DFT results

According to r2SCAN+rVV10, cubic NaCl(100) grown on cubic ThNiSn(110) has an ideal work of separation of 0.516 J m-2, a shortest interatomic distance across the interface of 2.99 Å and an interface dipole of -0.761 eV.

At the r2SCAN+rVV10 with HSE06 band edges level, monoclinic ZrO₂(110)/tetragonal NaMgAs(101) shows an E_v(ZrO₂) - E_v(NaMgAs) of -2.91 eV and an E_c(ZrO₂) - E_c(NaMgAs) of 0.535 eV.

At the r2SCAN+rVV10 with HSE06 band edges level, a vertical PdSe₂/WSe₂ heterostructure of monolayers shows an E_c(PdSe₂) - E_c(WSe₂) of -0.154 eV.

According to r2SCAN+rVV10, trigonal Ti₆O(101̄0) grown on cubic LaAlO₃(110) (remark: this method failed a lab check: work of separation) has an ideal work of separation of 2.19 J m-2.